DFT results

Si₂Cl₆ adsorbate on a clean In₀.₅Ga₀.₅As(110) substrate, not dissociated, surface concentration 0.69E14 cm-2 | RPBE-D3//r2SCAN+rVV10 (remark: the same calculation in r2SCAN+rVV10 missed its lab check; the alloy is an ordered stand-in; at best metastable, as a reacted form is lower in r2SCAN+rVV10) | electronic adsorption energy ΔE_ads, exothermic negative: -0.61 eV
CH₄ on clean monoclinic ZrO₂(001), not dissociated, surface concentration 0.93E14 cm-2 | rev-vdW-DF2//r2SCAN+rVV10 (remark: the surface is metastable, as it has a lower form) | electronic adsorption energy ΔE_ads, exothermic negative: -0.17 eV
Ni(111) with adsorbed SiH₂I₂ and no other surface species or termination layer, not dissociated, surface concentration 1.20E14 cm-2 | vdW-DF2 (remark: the same calculation in r2SCAN+rVV10 missed its lab check; at best metastable, as a reacted form is lower in r2SCAN+rVV10) | electronic adsorption energy ΔE_ads, exothermic negative: -0.55 eV
Hf(NMe2)4 adsorbed on GaN(10-10), with one NH2 on each top Ga and one H on each top N, not dissociated, surface concentration 1.01E14 cm-2 | HSE06-D3//r2SCAN+rVV10 (remark: not checked against measurements) | electronic adsorption energy ΔE_ads, exothermic negative: -1.25 eV
HBr adsorbed on α-cristobalite SiO2(101) with 4.9 NH2 per nm², coverage 0.61 per nm², intact | r2SCAN+rVV10 (remark: not checked against measurements; the surface is metastable, as it has a lower form; at best metastable, as a reacted form is lower in r2SCAN+rVV10) | electronic adsorption energy ΔE_ads, exothermic negative: -0.43 eV
PH₃ adsorbed on amorphous Si₃N₄ (F: 4.3 nm⁻², NH: 4.3 nm⁻²), not dissociated, surface concentration 0.86E14 cm-2 | rev-vdW-DF2//r2SCAN+rVV10 (remark: not checked against measurements; one small patch, and a learned potential made the glass; the surface is metastable, as it has a lower form) | electronic adsorption energy ΔE_ads, exothermic negative: -0.34 eV
CH₃CH(CH₃)OH on the Rh(111) surface at a hexafluoroacetylacetonate precoverage of 1.3 nm⁻², 1.57 nm² cell, hfac: hexafluoroacetylacetonate | RPBE//rev-vdW-DF2 (remark: the same calculation in rev-vdW-DF2 missed its lab check on clean surfaces) | adsorbate binding energy (negative = attractive): -0.16 eV
TiI₄* on Al-terminated Al₃Ti(110) precovered by CH₃CH(CH₂)CH₃* at 3.6 nm⁻², 1.4 nm² surface supercell | r2SCAN+rVV10//rev-vdW-DF2 (remark: the same calculation in rev-vdW-DF2 missed its lab check on clean surfaces; it may split as it lands) | adsorbate binding energy (negative = attractive): -0.81 eV
CH₃CH₂OH* on CH₂CHCH₂-precovered Mo(110), 2.7 CH₂CHCH₂ nm⁻², 1.12 nm² surface supercell | rev-vdW-DF2 (remark: this method missed its lab check on clean surfaces) | adsorbate binding energy (negative = attractive): -0.67 eV | change in adsorption energy relative to the clean surface (positive = weaker binding): 0.25 eV
CH4 adsorbed on bare 4H-SiC(11-20), coverage 0.93 per nm², intact | rev-vdW-DF2//r2SCAN+rVV10 (remark: the same calculation in r2SCAN+rVV10 missed its lab check) | electronic adsorption energy ΔE_ads, exothermic negative: -0.18 eV
additional Cl atom adsorbed on the Si-terminated (111) surface of NiSi₂ carrying 8.7 preadsorbed Cl per nm², 1.15 nm² surface supercell | RPBE//rev-vdW-DF2 (remark: the same calculation in rev-vdW-DF2 missed its lab check on clean surfaces; the surface itself rearranges; the layer rearranges into a higher form than its reference, and a lower one may exist) | adsorbate binding energy (negative = attractive): -1.39 eV | change in adsorption energy relative to the clean surface (positive = weaker binding): 1.82 eV
CH₃* on Co/Si-terminated CoSi(100) bearing 1.3 pre-adsorbed N,N′-diisopropylacetamidinate (iPr-amd) ligands per nm², 1.56 nm² cell, iPr-amd: N,N'-diisopropylacetamidinate | optB88-vdW//rev-vdW-DF2 (remark: the same calculation in rev-vdW-DF2 missed its lab check on clean surfaces) | adsorbate binding energy (negative = attractive): -2.11 eV
atomic I adsorbed on Ir(111) precovered with 13.6 F per nm², 1.03 nm² cell | r2SCAN+rVV10//rev-vdW-DF2 (remark: the same calculation in rev-vdW-DF2 missed its lab check on clean surfaces) | adsorbate binding energy (negative = attractive): -2.92 eV | change in adsorption energy relative to the clean surface (positive = weaker binding): 0.43 eV
Ru(acac)3 adsorbed on Ru(10-15) precovered with 1.2 acac per nm², 1.69 nm² cell, acac: acetylacetonate | RPBE//rev-vdW-DF2 (remark: the same calculation in rev-vdW-DF2 missed its lab check on clean surfaces) | adsorbate binding energy (negative = attractive): 1.19 eV | change in adsorption energy relative to the clean surface (positive = weaker binding): 2.64 eV
Al(N(CH3)2)2(acac) adsorbed on Al/Cu-terminated θ-CuAl2(101), acac: acetylacetonate | optB88-vdW//rev-vdW-DF2 (remark: the same calculation in rev-vdW-DF2 missed its lab check) | adsorbate binding energy (negative = attractive): -2.26 eV | formation energy (reference states: Al(s), CH₄(g), H₂O(g), NH₃(g), H₂(g)): 4.06 eV
AlH2(iPr-amd) adsorbed on Al/Cu-terminated η2-CuAl(001) (axes b < c < a), iPr-amd: N,N'-diisopropylacetamidinate | r2SCAN+rVV10//rev-vdW-DF2 (remark: the same calculation in rev-vdW-DF2 missed its lab check) | adsorbate binding energy (negative = attractive): -2.50 eV | formation energy ΔE_f with respect to solid aluminum and gaseous CH₄, NH₃ and H₂: 4.67 eV
O2 adsorbed on bare NiO(100), coverage 0.73 per nm², intact | HSE06-D3//r2SCAN+rVV10 (remark: not checked against measurements; no Hubbard U) | electronic adsorption energy ΔE_ads, exothermic negative: -0.01 eV
acetic acid adsorbed on hydroxylated α-Al2O3(0001), with 5.1 terminal OH and 5.1 bridging OH per nm², coverage 0.73 per nm², intact | HSE06-D3//r2SCAN+rVV10 (remark: not checked against measurements; a bond of the surface opens) | electronic adsorption energy ΔE_ads, exothermic negative: -1.41 eV
CH2CHCCH adsorbed on Al-terminated NiAl(100) | RPBE//rev-vdW-DF2 (remark: the same calculation in rev-vdW-DF2 missed its lab check) | adsorbate binding energy (negative = attractive): -2.83 eV | E_form using CH₄ gas and H₂ gas as references: 4.29 eV
Al(CH₃)Cl₂ on the Al-terminated (110) surface of D0₂₃ ZrAl₃ | optB88-vdW//rev-vdW-DF2 (remark: the same calculation in rev-vdW-DF2 missed its lab check) | adsorbate binding energy (negative = attractive): -1.92 eV | formation energy ΔE_f with respect to solid aluminum and gaseous CH₄, HCl and H₂: -3.70 eV
Si₂Cl₆ on the Si-terminated (111) surface of CoSi₂ precovered with 8.1 Cl/nm², 1.12 nm² surface supercell | rev-vdW-DF2 (remark: this method missed its lab check on clean surfaces; the surface itself rearranges) | adsorbate binding energy (negative = attractive): -0.34 eV | change in adsorption energy relative to the clean surface (positive = weaker binding): 0.15 eV
GeH4 adsorbed on bare GaAs(110), coverage 0.74 per nm², intact | ωB97M-V//r2SCAN+rVV10 (remark: the same calculation in r2SCAN+rVV10 missed its lab check) | electronic adsorption energy ΔE_ads, exothermic negative: -0.39 eV
aniline adsorbed on AlN(10-10), with one NH2 on each top Al and one H on each top N, not dissociated, surface concentration 1.08E14 cm-2 | HSE06-D3//r2SCAN+rVV10 (remark: not checked against measurements) | electronic adsorption energy ΔE_ads, exothermic negative: -0.71 eV
ClF₃ on the wurtzite ZnO (10-10) surface, bare, not dissociated, surface concentration 0.75E14 cm-2 | ωB97M-V//r2SCAN+rVV10 (remark: not checked against measurements; at best metastable, as a reacted form is lower in r2SCAN+rVV10) | electronic adsorption energy ΔE_ads, exothermic negative: -1.63 eV